First-principles data

Ac₂O₂Te [#164]
functional: r2SCAN+rVV10
magnetic moment: 0.00 μB per atom

Na2SnAs2 [I-42d]
functional: r2SCAN+rVV10
magnetic moment: 0.00 μB per atom

charge-disproportionated calcium ferrate(IV)
functional: HSE06
magnetic moment: 0.00 μB per atom

PdGa₂Se₄ [#87]
functional: r2SCAN+rVV10
magnetic moment: 0.00 μB per atom

β-SrCN2 [R-3m]
functional: PBEsol
magnetic moment: 0.00 μB per atom

Li₂Mo₃S₄ [#148]
functional: B3LYP
magnetic moment: 0.00 μB per atom

BaPb₂AuO₆ [#65]
functional: PBEsol
magnetic moment: 0.00 μB per atom

SrCdBiSb [#139]
functional: r2SCAN+rVV10
magnetic moment: 0.00 μB per atom